{"formula": "low-density non-crystalline InGaZnO₄ (mass density 5.24 g/cm³)", "case": "In atom (neighbours O at 2.06, 2.13, 2.13, 2.17 and 2.21 Å; nearest metal Zn at 2.91 Å; 6.48 Å from the defect) at an O vacancy holding one H (charge 0; as H on metal; the missing O was bonded to 1 In, 1 Ga and 1 Zn; nearest metals Zn at 1.9 Å, In at 2.3 Å, Ga at 3.2 Å, In at 3.7 Å and In at 3.8 Å)", "xc": "HSE06 on r²SCAN geometries", "remark": "not checked against measurements; a learned potential made the glass; it may ionize in a larger cell; this method's Ga and In couplings were 30 to 70% too small in two measured radicals; the isotropic part lacks core polarization; this form is never the stable one in HSE06", "A_iso(¹¹⁵In) [MHz]": 510, "¹¹⁵In HFCC (smallest-magnitude principal component) [MHz]": 509, "principal value of A(¹¹⁵In) with the second-largest magnitude [MHz]": 509, "strongest principal hyperfine coupling to the indium-115 nucleus [MHz]": 512}